DFT results

monoclinic In3Pt2Y2 [C2/m] | r²SCAN | orbital-resolved DOS at E_F for Y 4d (eV⁻¹ per Y atom) 1.06 | orbital-resolved DOS at E_F for Pt 5d (eV⁻¹ per Pt atom) 0.32 | orbital-resolved DOS at E_F for In 5s (eV⁻¹ per In atom) 0.047 | orbital-resolved DOS at E_F for In 5p (eV⁻¹ per In atom) 0.55
orthorhombic Hf2Ni3Si4 [Cmce] | r²SCAN | Hf-site V_zz -16.2 ×10²¹ V/m² | hafnium electric field gradient (EFG) asymmetry parameter 0.97 | magnitude of C_Q(Hf) 1323 MHz | highest Hf NQR frequency 255 MHz
trigonal CaLa2Te3 [P-3m1] | r2SCAN+rVV10 | abs. cross section per particle volume (small sphere in water, 400–700 nm) 12 μm²/μm³ | abs. cross section per particle volume (small sphere in water, 700–1350 nm) 21 μm²/μm³
triclinic MoNi3Pt [P-1] | r²SCAN | formation energy per atom -0.05 eV atom⁻¹